First-principles data

DFT (r2SCAN) gives tetragonal Li6MgTe4 (P-4m2, #115) a volume of 24.9 Å³/atom.
r2SCAN+rVV10 predicts that trigonal LiPb4GdTh6Cl36 (P-3, #147) (remark: the magnetic order is undecided) has a net moment of 0.15 μB/atom.
DFT (r2SCAN) gives the (10-1) surface of Li8Ca5MgSi4N12 (C2/m) a surface energy of 0.83 J/m2.
r2SCAN+D4 predicts that triclinic NbTeSeI2 (P-1, #2) has a computed band gap of 0.65 eV.